Calculated properties

Q: What does r²SCAN give for Al$_2$Li$_3$O$_4$ (P$\bar{3}$m1, trigonal)?
A: The mean specific surface energy of the Wulff polyhedron is 1.10 J/m², the area fraction of the dominant facet family in the Wulff shape is 62 %, the Wulff shape flatness is 1.35, the Wulff shape elongation is 1, the sphericity of the Wulff shape is 0.83 and the E$_f$ of a 5 nm nanoparticle is -2.524 eV per atom.

Task: estimate the r²SCAN result for LaNaSi$_4$ (P$\bar{3}$m1, trigonal) (face: (0 0 1)).
Answer: mean specific surface energy of the Wulff polyhedron 0.64 J/m², area fraction of the dominant facet family in the Wulff shape 24 %, Wulff shape flatness 1.43, Wulff shape elongation 1, sphericity of the Wulff shape 0.93 and E$_f$ of a 5 nm nanoparticle -0.193 eV per atom